First-principles data

According to DFT (r2SCAN), Pt7Ho [Fm-3m] has a shear modulus of 62 GPa and a Young's modulus of 170 GPa.

At the DFT (r2SCAN) level, Al5W [P6322] shows a shear modulus of 111 GPa and a Young's modulus of 264 GPa.